Simulation summary

Compound; Space group; Theory; Site-projected magnetic moment of Cu [μ_B]
C14H10CuO4; No. 14; r2SCAN+rVV10; 0.68